Calculated properties

| Formula | Space group | Case | Method | Remark | Result |
|---|---|---|---|---|---|
| wurtzite AlN | P63mc | S on N's site next to a vacancy of Al, charge -1, spin 1/2, about C1 symmetry, nucleus: S with 3 Al at 2.21 to 2.24 Å, part of the defect, 3.0 Å from the atom with the most spin | DD-PBE0 on HSE06 geometries | - | e²Qq/h of ³³S 3.82 MHz; net unpaired spin inside the atomic Voronoi polyhedron 0.043 electrons |
| monoclinic hafnium oxide | - | S substituting for O adjacent to Mg substituting for Hf, charge -1, spin 1/2, on the O site with 3 Hf at a mean 2.08 Å, about C1 symmetry, nucleus: S with 1 O at 2.31 Å, 1 Mg at 2.36 Å and 3 Hf at 2.47 to 2.88 Å, part of the defect and with the most spin | PBEsol on HSE06 geometries | this charge is never the stable one | e²Qq/h of ³³S -31.4 MHz; net unpaired spin inside the atomic Voronoi polyhedron 0.454 electrons |
| α-quartz silica | - | S substituting for O adjacent to C substituting for O, charge +1, spin 1/2, about C1 symmetry, nucleus: S with 1 C at 1.76 Å and 2 Si at 2.18 to 2.27 Å, part of the defect, 1.76 Å from the atom with the most spin | DD-PBE0 on HSE06 geometries | the sign means little, as η is near 1 | e²Qq/h of ³³S 24.7 MHz |